DFT results

formula	case	method	remark	result
amorphous In-Ga-O with In:Ga = 1:1	O atom (bonded to 2 In and 1 Ga; to 2 In and 2 Ga without the defect; 2.55 Å from the defect) at an O vacancy (charge 0; the missing O was bonded to 2 In and 1 Ga; nearest metals Ga at 1.5 Å, In at 1.7 Å, In at 2.7 Å, Ga at 3.1 Å and Ga at 3.2 Å)	HSE06 on r²SCAN geometries	such values missed their lab check; a learned potential made the glass	C_Q (e²qQ/h) of ¹⁷O 4.43 MHz
InGaZnO4 in the amorphous phase	O atom (bonded to 1 In, 1 Ga and 1 Zn; 3.43 Å from the defect) at an O vacancy (charge 0; the missing O was bonded to 3 In; nearest metals In at 1.7 Å, In at 1.8 Å, In at 2.1 Å, Zn at 3.1 Å and In at 3.2 Å)	LAK on r²SCAN geometries	such values missed their lab check; a learned potential made the glass	C_Q (e²qQ/h) of ¹⁷O 4.44 MHz
amorphous In2O3	O atom (bonded to 3 In; 2.04 Å from the defect) at interstitial H (charge +1; as a hydroxyl; nearest metals In at 2.6 Å, In at 2.6 Å, In at 2.6 Å, In at 3.1 Å and In at 3.5 Å)	HSE06 on r²SCAN geometries	such values missed their lab check; a learned potential made the glass	C_Q (e²qQ/h) of ¹⁷O 5.21 MHz
amorphous In-Ga-Zn oxide (In:Ga:Zn = 2:1:3)	O atom (bonded to 2 In and 1 Ga at 1.85 to 2.34 Å), defect-free, quenched sample 1	r2SCAN	such values missed their lab check; a learned potential made the glass	C_Q (e²qQ/h) of ¹⁷O -5.09 MHz; electric-field-gradient (EFG) asymmetry η 0.75
amorphous Ga-Zn oxide (Ga:Zn = 5:1)	O atom (bonded to 4 Ga at 1.97 to 2.15 Å), defect-free, quenched sample 1	r2SCAN	such values missed their lab check; a learned potential made the glass	C_Q (e²qQ/h) of ¹⁷O -1.03 MHz; electric-field-gradient (EFG) asymmetry η 0.36
amorphous In-Ga-Zn-O (In:Ga:Zn = 3:1:2)	O atom (bonded to 3 In and 1 Zn; 2.47 Å from the defect) at interstitial H (charge -1; as H on metal; nearest metals Ga at 1.7 Å, In at 1.9 Å, Zn at 2.2 Å, Ga at 3.0 Å and In at 3.4 Å)	LAK on r²SCAN geometries	such values missed their lab check; a learned potential made the glass; the structure isn't a minimum in HSE06; usually not the lowest form at this charge	C_Q (e²qQ/h) of ¹⁷O -1.18 MHz
amorphous In-Ga oxide (In:Ga = 3:1)	O atom (bonded to 2 In and 1 Ga; 3.44 Å from the defect) (the higher in coupling of 2 such) at an O vacancy (charge 0; the missing O was bonded to 1 In and 2 Ga; nearest metals Ga at 2.0 Å, In at 2.0 Å, Ga at 2.7 Å, Ga at 3.2 Å and In at 3.5 Å)	LAK on r²SCAN geometries	such values missed their lab check; a learned potential made the glass	C_Q (e²qQ/h) of ¹⁷O 5.32 MHz
amorphous In-Ga-Zn-O (In:Ga:Zn = 10:1:1)	O atom (bonded to 3 In at 2.06 to 2.19 Å), quenched sample no. 2, free of defects	LAK on r²SCAN geometries	such values missed their lab check; a learned potential made the glass	C_Q (e²qQ/h) of ¹⁷O 5.43 MHz
amorphous In-Ga-Zn-O (In:Ga:Zn = 2:1:1)	O atom (bonded to 1 In, 1 Ga and 1 Zn; 2.49 Å from the defect) at an O vacancy holding one H (charge -1; as H on metal; the missing O was bonded to 2 In and 1 Ga; nearest metals Ga at 1.5 Å, In at 1.7 Å, In at 2.3 Å, Ga at 3.8 Å and In at 3.9 Å)	r2SCAN	such values missed their lab check; a learned potential made the glass; metals trap two of the electrons, and in HSE06 such forms are almost never as stable as charge +1	C_Q (e²qQ/h) of ¹⁷O 5.94 MHz; electric-field-gradient (EFG) asymmetry η 0.75
amorphous In-Ga-Zn-O (In:Ga:Zn = 2:2:1)	O atom (bonded to 2 In, 1 Ga and 1 Zn at 1.84 to 2.34 Å), quenched sample no. 1, free of defects	LAK on r²SCAN geometries	such values missed their lab check; a learned potential made the glass	C_Q (e²qQ/h) of ¹⁷O 3.17 MHz
amorphous In-Zn oxide (In:Zn = 2:1)	O atom (bonded to 3 In and 1 Zn; 3.38 Å from the defect) at interstitial H (charge -1; as H on metal; nearest metals Zn at 1.7 Å, In at 1.8 Å, Zn at 3.0 Å, In at 3.2 Å and In at 3.3 Å)	r2SCAN	such values missed their lab check; a learned potential made the glass; usually not the lowest form at this charge	C_Q (e²qQ/h) of ¹⁷O 3.16 MHz; electric-field-gradient (EFG) asymmetry η 0.33
amorphous In-Ga-Zn-O (In:Ga:Zn = 1:3:6)	O atom (bonded to 4 Zn; 2.97 Å from the defect) at an O vacancy holding one H (charge +1; as H on metal; the missing O was bonded to 1 Ga and 3 Zn; nearest metals Zn at 1.7 Å, Zn at 1.9 Å, Zn at 2.2 Å, Ga at 2.9 Å and Zn at 2.9 Å)	LAK on r²SCAN geometries	such values missed their lab check; a learned potential made the glass	C_Q (e²qQ/h) of ¹⁷O 1.71 MHz
amorphous In-Ga-Zn-O (In:Ga:Zn = 1:2:1)	O atom (bonded to 3 Ga at 1.83 to 2.08 Å), quenched sample no. 2, free of defects	LAK on r²SCAN geometries	such values missed their lab check; a learned potential made the glass	C_Q (e²qQ/h) of ¹⁷O 5.12 MHz
amorphous In-Ga-Zn-O (In:Ga:Zn = 5:1:3)	O atom (bonded to 3 In and 1 Zn; 3.78 Å from the defect) at an O vacancy holding one H (charge +1; as H on metal; the missing O was bonded to 3 In and 1 Zn; nearest metals Zn at 1.6 Å, In at 2.1 Å, In at 2.6 Å, Zn at 3.0 Å and In at 3.0 Å)	HSE06 on r²SCAN geometries	such values missed their lab check; a learned potential made the glass	C_Q (e²qQ/h) of ¹⁷O -1.48 MHz
amorphous In-Ga-Zn-O (In:Ga:Zn = 3:1:1)	O atom (bonded to 4 In at 2.11 to 2.18 Å), quenched sample no. 4, free of defects	r2SCAN	such values missed their lab check; a learned potential made the glass	C_Q (e²qQ/h) of ¹⁷O -2.29 MHz; electric-field-gradient (EFG) asymmetry η 0.48
Ga2O3 in the amorphous phase	O atom (bonded to 4 Ga; 3.25 Å from the defect) at an O vacancy (charge 0; the missing O was bonded to 3 Ga; nearest metals Ga at 1.7 Å, Ga at 1.9 Å, Ga at 3.1 Å, Ga at 3.2 Å and Ga at 3.7 Å)	LAK on r²SCAN geometries	such values missed their lab check; a learned potential made the glass; includes a lasting rearrangement of the glass	C_Q (e²qQ/h) of ¹⁷O -2.72 MHz
amorphous Ga-Zn-O with Ga:Zn = 1:2	O atom (bonded to 2 Ga and 1 Zn at 1.84 to 1.95 Å), quenched sample no. 1, free of defects	r²SCAN with semicore states	such values missed their lab check; a learned potential made the glass	C_Q (e²qQ/h) of ¹⁷O 4.86 MHz
amorphous In-Ga-Zn-O (In:Ga:Zn = 4:2:3)	O atom (neighbours In at 2.01 Å (which has 4 O), In at 2.17 Å (6 O), In at 2.30 Å (6 O), Zn at 2.32 Å (5 O); 2.28 Å from the defect) at an O vacancy (charge +2; the missing O was bonded to 2 In and 1 Zn; nearest metals Zn at 2.0 Å, In at 2.4 Å, In at 2.6 Å, In at 3.1 Å and Zn at 3.1 Å)	LAK on r²SCAN geometries	such values missed their lab check; a learned potential made the glass	C_Q (e²qQ/h) of ¹⁷O -2.89 MHz; electric-field-gradient (EFG) asymmetry η 0.67
amorphous In-Zn-O with In:Zn = 1:1	O atom (bonded to 1 In and 3 Zn at 1.90 to 2.09 Å), quenched sample no. 2, free of defects	r²SCAN with semicore states	such values missed their lab check; a learned potential made the glass	C_Q (e²qQ/h) of ¹⁷O -2.15 MHz
amorphous In-Ga-Zn-O (In:Ga:Zn = 1:3:2)	O atom (of a hydroxyl; neighbours Zn at 1.94 Å (which has 4 O), Zn at 1.98 Å (4 O), Zn at 2.16 Å (4 O); H at 0.998 Å; 1.0 Å from the defect) at interstitial H (charge +1; as a hydroxyl; nearest metals Zn at 2.2 Å, Zn at 2.4 Å, Ga at 2.4 Å, Zn at 2.5 Å and Zn at 2.5 Å)	r2SCAN	such values missed their lab check; a learned potential made the glass; the sign means little, as η is near 1	C_Q (e²qQ/h) of ¹⁷O -3.80 MHz; electric-field-gradient (EFG) asymmetry η 0.94
amorphous In-Ga-O with In:Ga = 1:2	O atom (bonded to 2 In and 1 Ga; to 2 In and 2 Ga without the defect; 2.52 Å from the defect) at an O vacancy (charge +2; the missing O was bonded to 1 In and 2 Ga; nearest metals Ga at 1.7 Å, Ga at 1.9 Å, In at 2.2 Å, In at 3.2 Å and Ga at 3.5 Å)	r2SCAN	such values missed their lab check; a learned potential made the glass	C_Q (e²qQ/h) of ¹⁷O 3.94 MHz; electric-field-gradient (EFG) asymmetry η 0.58
amorphous Ga-Zn-O with Ga:Zn = 1:5	O atom (bonded to 1 Ga and 2 Zn; 3.99 Å from the defect) at an O vacancy holding one H (charge -1; as H on metal; the missing O was bonded to 1 Ga and 2 Zn; nearest metals Zn at 1.8 Å, Zn at 2.1 Å, Zn at 2.7 Å, Zn at 2.7 Å and Ga at 2.9 Å)	r2SCAN	such values missed their lab check; a learned potential made the glass; metals trap two of the electrons, and in HSE06 such forms are almost never as stable as charge +1	C_Q (e²qQ/h) of ¹⁷O 4.59 MHz; electric-field-gradient (EFG) asymmetry η 0.36
amorphous In-Ga-Zn-O (In:Ga:Zn = 4:1:1)	O atom (bonded to 1 In, 1 Ga and 2 Zn at 1.85 to 2.32 Å), quenched sample no. 3, free of defects	r2SCAN	such values missed their lab check; a learned potential made the glass	C_Q (e²qQ/h) of ¹⁷O -3.25 MHz; electric-field-gradient (EFG) asymmetry η 0.79
amorphous In-Zn-O with In:Zn = 1:2	O atom (bonded to 3 In and 1 Zn; to 2 In and 2 Zn without the defect; 2.56 Å from the defect) at interstitial H (charge -1; as a hydroxyl; nearest metals Zn at 2.4 Å, Zn at 2.5 Å, In at 2.6 Å, In at 2.6 Å and In at 2.8 Å)	HSE06 on r²SCAN geometries	such values missed their lab check; a learned potential made the glass; it may ionize in a larger cell; metals trap two of the electrons, and in HSE06 such forms are almost never as stable as charge +1; includes a lasting rearrangement of the glass	C_Q (e²qQ/h) of ¹⁷O 1.75 MHz
amorphous In-Zn-O with In:Zn = 1:5	O atom (bonded to 2 In and 2 Zn; to 2 In and 3 Zn without the defect; 2.44 Å from the defect) at an O vacancy (charge +2; the missing O was bonded to 3 In; nearest metals In at 2.1 Å, In at 2.3 Å, In at 2.9 Å, Zn at 2.9 Å and Zn at 3.1 Å)	LAK on r²SCAN geometries	such values missed their lab check; a learned potential made the glass; includes a lasting rearrangement of the glass	C_Q (e²qQ/h) of ¹⁷O -1.04 MHz
amorphous In-Ga-Zn-O (In:Ga:Zn = 5:1:6)	O atom (bonded to 2 In and 2 Zn at 1.92 to 2.25 Å), quenched sample no. 1, free of defects	r2SCAN	such values missed their lab check; a learned potential made the glass; the sign means little, as η is near 1	C_Q (e²qQ/h) of ¹⁷O -1.87 MHz; electric-field-gradient (EFG) asymmetry η 0.99
amorphous In-Zn-O with In:Zn = 5:1	O atom (bonded to 3 In and 1 Zn; 2.29 Å from the defect) at interstitial H (charge -1; as H on metal; nearest metals In at 1.9 Å, In at 2.0 Å, In at 2.2 Å, In at 3.2 Å and Zn at 3.3 Å)	r2SCAN	such values missed their lab check; a learned potential made the glass; usually not the lowest form at this charge	C_Q (e²qQ/h) of ¹⁷O 1.62 MHz; electric-field-gradient (EFG) asymmetry η 0.87